Calculated properties

Within HSE06+D4, V_As (q = 0) (site 2 of 4) in In₆AlAs₇ (I4̄m2, tetragonal) (28 atoms per supercell) (remark: doubtful) is found to have a net spin magnetization integrated over the cell of 0.228 μB and a largest atomic spin magnetic moment of 0.019 μB.

V_Li (q = 0) (site 1 of 2) in Li₂TaNbO₆ (R3, rhombohedral) (40 atoms per supercell) was studied in PBEsol, where its net spin magnetization integrated over the cell equals 1 μB and its largest atomic spin magnetic moment equals 0.132 μB.

Within r2SCAN, O substituting for F (next to 1 Hg) in Cs2HgF4 (I4/mmm) (under -1.5% of biaxial strain in the (001) plane (on the ordered crystal's own axes), 1 in 20) is found to have a net spin magnetization integrated over the cell of 1 μB and a largest atomic spin magnetic moment of 0.387 μB.

Within TPSS, K_Ba in Ba₂HfZrO₆ (P4/mmm, tetragonal) (25% K doping) (remark: doubtful) is found to have a net spin magnetization integrated over the cell of 0.941 μB.

Within PBEsol, Fe substituting for Ga (site 1 of 3) in Ga3AlAs4 (Pm) (1 in 12) (remark: doubtful: the moment doesn't fit the electron count, so bands are partly filled on this k-mesh) is found to have a net spin magnetization integrated over the cell of 4.798 μB and a largest atomic spin magnetic moment of 3.153 μB.

Within LDA, S_Cd (q = 0) in α-CdSO₄ (24 atoms per supercell) is found to have a net spin magnetization integrated over the cell of 2 μB and a largest atomic spin magnetic moment of 1.272 μB.

P_Se (site 2 of 2) in W₂SSe₂Te (P3m1, trigonal) (5.56% P doping) was studied in r2SCAN0, where its net spin magnetization integrated over the cell equals 1 μB and its largest atomic spin magnetic moment equals 0.111 μB.

A neutral B vacancy in BN (Fmm2) (24-atom cell) was studied in r2SCAN, where its net spin magnetization integrated over the cell equals 3 μB and its largest atomic spin magnetic moment equals 0.619 μB.

V_Si (q = 0) in low cristobalite (SiO₂) (24 atoms per supercell) was studied in PBEsol, where its net spin magnetization integrated over the cell equals 4 μB and its largest atomic spin magnetic moment equals 0.730 μB.

Within PBE, S_Cl in Pb₂F₂ClBr (P4mm, tetragonal) (1-in-4 replacement) is found to have a net spin magnetization integrated over the cell of 1 μB and a largest atomic spin magnetic moment of 0.689 μB.

Within HSE06, In_Si (site 5 of 7) in SnSi₇C₈ (P3m1, trigonal) (14.3% In doping) (remark: doubtful) is found to have a net spin magnetization integrated over the cell of 0.280 μB and a largest atomic spin magnetic moment of 0.112 μB.

Within PBEsol, Sb_Ge (site 1 of 2) in Ge₃Si₃N₈ (C2, monoclinic) (1-in-6 replacement) (remark: doubtful: the k-mesh, or the interpolation on it, may be too coarse) is found to have a net spin magnetization integrated over the cell of 0.921 μB.

Within PBEsol, a neutral Cl vacancy (5-fold site) in Na6MnCl8 (Fm-3m) (30-atom cell) is found to have a net spin magnetization integrated over the cell of 9 μB and a largest atomic spin magnetic moment of 4.322 μB.

In substituting for Hf in pyrochlore Y2Hf2O7 (Fd-3m) (1 in 8) was studied in r2SCAN+rVV10, where its net spin magnetization integrated over the cell equals 1 μB and its largest atomic spin magnetic moment equals 0.120 μB.

A neutral As vacancy (site 4 of 5) in Ga2In3As5 (Cm) (40-atom cell) was studied in LDA (remark: doubtful), where its net spin magnetization integrated over the cell equals 0.000 μB and its largest atomic spin magnetic moment equals 0.000 μB.

V_In (q = 0) in Cu₂InAlO₄ (C2/m, monoclinic) (-0.5% biaxial strain in the (001) plane of the ordered structure, 32-atom supercell) was studied in r2SCAN, where its net spin magnetization integrated over the cell equals 3 μB and its largest atomic spin magnetic moment equals 0.285 μB.

Within LDA, V_Ga (q = 0) (4-fold site) in Ga₂CS (R3m, rhombohedral) (28 atoms per supercell) (remark: doubtful: the moment doesn't fit the electron count, so bands are partly filled on this k-mesh) is found to have a net spin magnetization integrated over the cell of 0.778 μB and a largest atomic spin magnetic moment of 0.213 μB.

Within PBE+D4, V_Ga (q = 0) (site 2 of 3) in InGa₃Te₂S₂ (P3m1, trigonal) (32 atoms per supercell) (remark: doubtful) is found to have a net spin magnetization integrated over the cell of 0.494 μB and a largest atomic spin magnetic moment of 0.042 μB.

Within rev-vdW-DF2, Liᵢ (q = 0) in WMoSe₂Te₂ (P6̄m2, hexagonal) (24 atoms per supercell) (remark: doubtful) is found to have a net spin magnetization integrated over the cell of 0.254 μB and a largest atomic spin magnetic moment of 0.074 μB.

Fe_Ru in RuAl₂ (I4/mmm, tetragonal) (biaxial ε∥ = -0.5% on (001), doping level 1/9) was studied in PBEsol (remark: doubtful), where its net spin magnetization integrated over the cell equals 0.296 μB and its largest atomic spin magnetic moment equals 0.320 μB.

V_K (q = 0) (10-fold site) in K₄CdP₂ (R3̄m, rhombohedral) (28 atoms per supercell) was studied in r2SCAN+rVV10, where its net spin magnetization integrated over the cell equals 0.999 μB and its largest atomic spin magnetic moment equals 0.072 μB.

Within vdW-DF, Au_Ni in NiFeSb (R3m, rhombohedral) (1-in-8 replacement) (remark: doubtful) is found to have a net spin magnetization integrated over the cell of 0.060 μB and a largest atomic spin magnetic moment of 3.029 μB.

A neutral Ta vacancy in ScTaO4 (I41md) (36-atom cell) was studied in MS2, where its net spin magnetization integrated over the cell equals 5 μB and its largest atomic spin magnetic moment equals 0.857 μB.

Within PBEsol, a vanadium dopant on a W site in K₂WO₄ (P1̄, triclinic) (1-in-4 replacement) is found to have a net spin magnetization integrated over the cell of 1 μB and a largest atomic spin magnetic moment of 0.265 μB.

Within LDA, N_O in calcite-type GaBO₃ (16.7% N doping) is found to have a net spin magnetization integrated over the cell of 1 μB and a largest atomic spin magnetic moment of 0.540 μB.

In_Pb in PbTiO₃ (Cmm2, orthorhombic) (biaxial ε∥ = +1% on (110), 16.7% In) was studied in PBE, where its net spin magnetization integrated over the cell equals 1.001 μB.

V_As (q = 0) (site 3 of 3) in a sheet of Si₂AsP (36 atoms per supercell) was studied in PBE (remark: doubtful), where its net spin magnetization integrated over the cell equals 0.500 μB and its largest atomic spin magnetic moment equals 0.071 μB.

Mg substituting for Na (site 3 of 4) in Na4FeO4 (P-1) (12.5% Mg) was studied in r2SCAN, where its net spin magnetization integrated over the cell equals 8.999 μB and its largest atomic spin magnetic moment equals 3.915 μB.

A neutral Sc vacancy (site 2 of 2) in YScInN3 (P3m1) (36-atom cell) was studied in HSE06 (remark: doubtful), where its net spin magnetization integrated over the cell equals 3 μB.

Sn substituting for Al in wurtzite AlN (P63mc) (1 in 18) was studied in PBEsol, where its net spin magnetization integrated over the cell equals 0.924 μB and its largest atomic spin magnetic moment equals 0.173 μB.

Sb_Te in CsAuTe (Pmma, orthorhombic) (biaxial ε∥ = -2.4% on (001), doping level 1/8) was studied in PBEsol, where its net spin magnetization integrated over the cell equals 0.965 μB and its largest atomic spin magnetic moment equals 0.177 μB.

V_F (q = 0) (2-fold site) in MgF₂ (Imma, orthorhombic) (24 atoms per supercell) was studied in PBE, where its net spin magnetization integrated over the cell equals 1 μB and its largest atomic spin magnetic moment equals 0.057 μB.